Calculated properties

At the r2SCAN level, monoclinic Fr4Mg2TeSe3 (space group Cm) shows a cell volume per atom of 41 A^3/atom.